Computed values

1. Si(CH3)3(N(CH3)2) adsorbed on W(110): rev-vdW-DF2 shortest bond from adsorbate N to surface W 2.45 Å, C-N bond length within the adsorbate 1.49 Å, N-Si bond length within the adsorbate 1.85 Å, longest Si-C bond length within the adsorbate 1.89 Å